First-principles data

Ta(NtBu)(NEt2)3 adsorbed on bare Al(111), coverage 0.69 per nm², intact by rev-vdW-DF2 (remark: partly dissociated, with a bond stretched by over 18%) -> shortest bond from adsorbate N to surface Al 1.98 Å